Calculated properties

We ran r2SCAN on r2SCAN+rVV10 geometries on a surface Mo atom (bonded to 10 Mo, and to Ru of the adsorbate; 0.1 Å above the adsorbate-free surface's top heavy atom; one of 3 alike) beside intact adsorbed Ru(EtCp)2 on bare Mo(110) surface (coverage 0.89 × 10¹⁴ cm⁻²) (remark: partly dissociated, with a bond stretched by over 18%) and found that its atoms-in-molecules (AIM) charge on Mo in the ground state is 0.11 e, its Bader charge of Mo with the core hole (hole charge included) is -0.35 e and its max–min spread in initial-state Mo 3d5/2 chemical shifts among like atoms is 0.08 eV.
We ran DFT (r2SCAN) on an added Mo atom in Ni3Si in Pm-3m (having taken the site of one Ni, which it pushed off) and found that its QTAIM atomic charge q(Mo) is 0.74 e, its magnetic moment on the Mo atom is 0.14 μ_B, its relaxation volume ΔV_rel is 25.4 Å³, its minimum Mo-Ni distance is 2.51 Å and its minimum Mo-Si distance is 2.61 Å.